| Compound | Symmetry | Case | Functional | Remark | Result |
|---|---|---|---|---|---|
| Si(110) slab with H atoms on the remaining surface sites | - | band of the Ge-H stretch of GeH3 bonded to Si (mixed with the Si-H stretch of SiH bonded to three Si; one mode per cell) at the reacting site before the step GeH3* → GeH* + H2(g) (at two bonded surface atoms (Si-GeH3 and Si-H)), in-plane cell area of 1.3 nm² | r2SCAN+rVV10 | not checked against measurements; this method's intensities are noisy on Si and Ge, and weak ones by twofold or more | infrared intensity (per cell, field normal to the surface) 7.2 km/mol |
| S⁻ formation via the gas-phase ion-pair process BS + e → S⁻ + B⁺ + e | - | - | r2SCAN-D4//ωB97X-D3(BJ) | not checked against measurements | thermochemical threshold energy at 0 K 12.74 eV |
| a-InGaZnO4 (cooling rate 270 K/ps) | - | Zn atom (bonded to 5 O; 2.65 Å from the defect) at interstitial H (charge +1; as a hydroxyl; nearest metals Ga at 2.6 Å, Zn at 2.7 Å, In at 2.7 Å, In at 3.0 Å and In at 3.0 Å) | LAK on r2SCAN geometries | such values missed their lab check; a learned potential made the glass; includes a lasting rearrangement of the glass | quadrupole coupling C_Q of ⁶⁷Zn 17.0 MHz |
| amorphous In-Ga-Zn-O (In:Ga:Zn = 2:1:2) | - | O atom (bonded to 2 In and 1 Zn; to 1 In and 3 Zn without the defect; 3.82 Å from the defect) at interstitial H (charge -1; as a hydroxyl; nearest metals Zn at 2.4 Å, In at 2.5 Å, Zn at 2.7 Å, Zn at 2.7 Å and In at 2.9 Å) | HSE06 on r2SCAN geometries | such values missed their lab check; a learned potential made the glass; metals trap two of the electrons, and in HSE06 such forms are almost never as stable as charge +1; includes a lasting rearrangement of the glass | quadrupole coupling C_Q of ¹⁷O 5.06 MHz |
| AlNi | Pm-3m, no. 221 | self-supporting film (orientation (111), thickness 0.74 nm), 9 atomic layers thick, Al-terminated top and bottom, current in the [1-21] direction at 300 K | r²SCAN | not checked against measurements | ballistic conductance per width (Fermi level shifted by -0.2 eV) 8.95 G₀/nm; ballistic conductance per width (Fermi level shifted by -0.1 eV) 8.42 G₀/nm; ballistic conductance per width (Fermi level shifted by +0.1 eV) 8.42 G₀/nm; ballistic conductance per width (Fermi level shifted by +0.2 eV) 8.89 G₀/nm |
| amorphous In-Ga-Zn-O (In:Ga:Zn = 2:1:3) | - | O atom (bonded to 1 In, 1 Ga and 1 Zn at 1.82 to 2.17 Å), quenched structure 2, no defects | LAK on r2SCAN geometries | such values missed their lab check; a learned potential made the glass; the sign means little, as η is near 1 | quadrupole coupling C_Q of ¹⁷O 3.46 MHz |
| gaseous PtF6 | - | name: platinum hexafluoride | ωB97M-V//ωB97X-D3(BJ) | not checked against measurements; far from the other functionals; includes a large, rough spin-orbit shift; probably too low, as the hole spreads too widely | vertical ionization energy 14.07 eV |
| aqueous cleavage of the Si-N bond of Si(SiH3)(NH2)2-NHSiH3 (a cluster model of silicon-rich nitride) by acid hydrolysis with H3O⁺ | - | associative pathway, 3 additional explicit waters, etchant concentration 1 mol/L | ωB97M-V/SMD//B3LYP-D4 | this method missed its lab check | electronic energy of the reactant complex relative to the separated reactants -83.1 kJ/mol; electronic energy of the first transition state relative to the separated reactants (Si-O forms) -80.3 kJ/mol; electronic energy of the first intermediate relative to the separated reactants (adduct) -96.2 kJ/mol; electronic energy of the second transition state relative to the separated reactants (H transfer) -82.6 kJ/mol; electronic energy of the second intermediate relative to the separated reactants (adduct) -84.5 kJ/mol; electronic energy of the third transition state relative to the separated reactants (H transfer) -79.5 kJ/mol |
| gas-phase dissociation GaH2(NEtMe) → GaH2 + NEtMe | - | - | ωB97M-V//ωB97X-D3(BJ) | not checked against measurements | bond dissociation energy at 0 K 3.36 eV |
| quartz (O2Si) | P3221, no. 154 | Ag_Si center, charge -2, spin 1/2, about C2 symmetry, nucleus: Si with 4 O at 1.55 to 1.66 Å, 3.34 Å from the atom with the most spin, mean of 2 alike | DD-PBE0 on HSE06 geometries | - | net spin on the atom (in its Voronoi cell) 0.002 electrons |
| gas-phase dissociative electron attachment e⁻ + InMe2(nPr) → InMe(nPr)⁻ + CH3 | - | - | CCSD(T)//ωB97X-D3(BJ) | not checked against measurements | thermochemical threshold energy at 0 K 1.38 eV |
| electron-induced cleavage of a free Ga(OH)3 molecule into neutral Ga(OH)2, the OH⁺ fragment ion and 2 outgoing electrons | - | - | B2GP-PLYP-D3(BJ)//ωB97X-D3(BJ) | not checked against measurements | thermochemical threshold energy at 0 K 17.28 eV |
| O3W | P21/c, no. 14 | La_W center | r²SCAN | this charge state isn't settled | distance from the La atom to its nearest neighbour, O (charge -3) 2.22 Å; displacement of the La atom from the lattice site (charge -3) 0.15 Å |
| interstitial H near the interface of HfO2/SiO2 on Si(110) | - | 2.7 Å into the amorphous SiO2 from interface 3, the second interface of SiO2 with HfO2, bonded to 1 O at charge +1, bonded to 2 Hf at charge -1 | HISS | one site in one model; shallow levels aren't counted; its depth differs with its charge | stable charge with the Fermi level at the VBM of Si 1 e; stable charge with the Fermi level at the CBM of Si -1 e |
| rock-salt TiN | Fm-3m | Cl on N's site | PBEsol | not checked against measurements | relaxation volume 11.2 Å³; slope of the formation energy with tensile biaxial strain in the (001) plane -336 meV/%; slope of the formation energy with tensile strain under uniaxial stress along [100] -140 meV/% |
| C54 Si2Ti | Fddd, no. 70 | vacancy-mediated vanadium diffusion on the Ti sublattice, path: the lowest for long-range travel along one line | RPBE | not checked against measurements | migration barrier 4.00 eV |
| GaN | - | P_N-V_N pair, charge 0, spin 1/2, about Cs symmetry, nucleus: Ga with 2 N at 1.96 Å, 1 P at 2.26 Å and 1 Ga at 2.65 Å, 3.15 Å from the atom with the most spin | DD-PBE0 on HSE06 geometries | the isotropic part lacks core polarization | isotropic ⁶⁹Ga hyperfine coupling a 983 MHz; axial ⁶⁹Ga hyperfine coupling b (A∥ = a + 2b) 32.8 MHz |
| wurtzite Al0.75Sc0.25N with Ga on 8.33% of the cation sites | - | (0001) film at 0% biaxial strain, one quasi-random Al32Sc12Ga4N48 cell, single domain | LDA | the same calculation in r2SCAN+rVV10 missed its lab check | piezoelectric constant d33,f of a clamped film (along its normal) 9.76 pm/V |
| reaction AlH3(N(CH3)3)* → AlH2(N(CH3)3)* + H* on Ru(0001) precovered with 13.8 Al per nm² | - | in-plane cell area 1.02 nm² | RPBE//rev-vdW-DF2 | an adsorbed state may be short-lived; the surface itself rearranges; no saddle, as the path falls straight to the products; further bonds break past the saddle | energy of the proposed path's top above the adsorbed reactant 0.09 eV |
| AsH3 adsorbed on bare β-Ga2O3(010) | - | coverage 0.73 per nm², reacted: split into AsH2 (on Ga) and H (on O), 1 As-H bond opened | ωB97M-V//r2SCAN+rVV10 | not checked against measurements; the surface is metastable, as it has a lower form; other products may be lower | reactive adsorption energy from the gas (negative if exothermic) -2.34 eV |
| WF6 adsorbed on bare Mo(110) | - | coverage 0.89 per nm², intact | rev-vdW-DF2 | partly dissociated, with a bond stretched by over 18%; at best metastable, as a reacted form is lower in r2SCAN+rVV10 | shortest bond from adsorbate W to surface Mo 2.50 Å |
| the reaction Me-amd* + H2O* → HMe-amd* + OH* on Rh(111) | - | HMe-amd: N,N'-dimethylacetamidine, Me-amd: N,N'-dimethylacetamidinate | optB88-vdW//rev-vdW-DF2 | the same calculation in rev-vdW-DF2 missed its lab check | activation barrier from the separately adsorbed reactants 0.26 eV |
| CaF2 | Fm-3m, no. 225 | fluorite lattice, pulled along [110], free to deform laterally and in shear | r²SCAN | past the first instability in r2SCAN | transverse strain (along [001], at 12.5% tensile strain) -0.9 %; transverse strain (along [001], at 15% tensile strain) -0.8 %; transverse strain (along [001], at 17.5% tensile strain) -0.8 %; transverse strain (along [001], at 20% tensile strain) -0.7 %; transverse strain (along [001], at 22.5% tensile strain) -0.6 %; transverse strain (along [001], at 25% tensile strain) -0.4 % |
| β-N4Si3 | P63/m, no. 176 | Au_i center, charge -2, spin 1/2, about Cs symmetry, nucleus: Si with 5 N at 1.73 to 2.05 Å, 3.58 Å from the atom with the most spin | r2SCAN on HSE06 geometries | this charge is never the stable one; the isotropic part lacks core polarization | isotropic ²⁹Si hyperfine coupling a -15.7 MHz; axial ²⁹Si hyperfine coupling b (A∥ = a + 2b) -2.52 MHz |